First-principles data

A (100) film of Au4Cu5Zn (about 13 Å thick (on the ordered crystal's own axes), with Pt for the outermost Au) was studied in PBEsol, where its electronic DOS in a window of about ±0.2 eV centered on the Fermi energy equals 0.336 states/eV per atom.
Within vdW-DF-cx, hexagonal AgScGe (11-20) (No. 187) (film 8.6 angstroms in thickness) is found to have an electronic DOS in a window of about ±0.2 eV centered on the Fermi energy of 0.574 states/eV per atom.
Within mBEEF, a slab cut parallel to the (001) plane of RhTa (~11 Å slab cut parallel to {0001} of the hexagonal parent structure, with Ir occupying the outermost Rh sites) (remark: doubtful: the cells may differ in a second way, such as a distortion that only some of them made, so their differences needn't come from the stated change) is found to have an electronic DOS in a window of about ±0.2 eV centered on the Fermi energy of 0.663 states/eV per atom.
Within optB88-vdW, tetragonal Ta3Si (100) (No. 82) (film 10.2 angstroms in thickness) is found to have an electronic DOS in a window of about ±0.2 eV centered on the Fermi energy of 0.772 states/eV per atom.